Computed values

r2SCAN meta-GGA predicts that trigonal BaCa<sub>2</sub>MgSi<sub>2</sub>O<sub>8</sub> (space group P-3) has a bulk elastic modulus of 115 GPa.
r2SCAN+U gives rhombohedral CuFeO<sub>3</sub> (space group R-3) a bulk elastic modulus of 209 GPa.
r2SCAN+U gives monoclinic SrLaMnTaO<sub>6</sub> (space group Pc) a bulk elastic modulus of 149 GPa.
r2SCAN+rVV10 predicts that tetragonal AgGa<sub>5</sub>Te<sub>8</sub> (space group P-42m) has a bulk elastic modulus of 36 GPa.
r2SCAN meta-GGA gives trigonal Sc<sub>2</sub>TeO<sub>6</sub> (space group P321) a bulk elastic modulus of 168 GPa.
r2SCAN meta-GGA predicts that tetragonal NaGd<sub>4</sub>S<sub>5</sub> (space group I4/m) has a bulk elastic modulus of 80 GPa.
r2SCAN+rVV10 predicts that orthorhombic Ca<sub>3</sub>Au (space group Pnma) has a bulk elastic modulus of 28 GPa.
r2SCAN meta-GGA gives terbium orthotantalate (space group #15) a bulk elastic modulus of 166 GPa.